DFT results

We ran r²SCAN on CdO7P2Rb2 [P2_1/c] and found that its mean Bader basin volume (Rb) is 27.1 Å³, its mean Bader basin volume (Cd) is 16.5 Å³, its mean Bader basin volume (P) is 2.9 Å³ and its mean Bader basin volume (O) is 17.6 Å³. When YNi4Ga6 intermetallic [P-6m2] is calculated with r²SCAN, the mean Bader basin volume (Y) is 15.6 Å³, the mean Bader basin volume (Ni) is 14.1 Å³ and the mean Bader basin volume (Ga) is 14.5 Å³. When KTl3Cl4 [Cmmm] is calculated with r2SCAN+rVV10, the mean Bader basin volume (K) is 21.3 Å³, the mean Bader basin volume (Tl) is 32.2 Å³ and the mean Bader basin volume (Cl) is 34.0 Å³. When CaAu6Al4 intermetallic [P-6m2] is calculated with r²SCAN, the mean Bader basin volume (Ca) is 14.1 Å³, the mean Bader basin volume (Au) is 25.8 Å³ and the mean Bader basin volume (Al) is 7.7 Å³. We ran r²SCAN on Ca2MgPt2Al3 [Cm] and found that its mean Bader basin volume (Ca) is 14.4 Å³, its mean Bader basin volume (Mg) is 8.8 Å³, its mean Bader basin volume (Pt) is 40.3 Å³ and its mean Bader basin volume (Al) is 15.4 Å³. When Ba3Y2O6 [I4/mmm] is calculated with r²SCAN, the mean Bader basin volume (Ba) is 25.2 Å³, the mean Bader basin volume (Y) is 13.6 Å³ and the mean Bader basin volume (O) is 17.1 Å³. When MnNi15Ge4 [P4/mmm] is calculated with r²SCAN, the mean Bader basin volume (Mn) is 10.0 Å³, the mean Bader basin volume (Ni) is 10.8 Å³ and the mean Bader basin volume (Ge) is 12.4 Å³. We ran r²SCAN on yttrium scandium sulfide (YScS) [P3m1] and found that its mean Bader basin volume (Y) is 23.3 Å³, its mean Bader basin volume (Sc) is 21.2 Å³ and its mean Bader basin volume (S) is 25.7 Å³.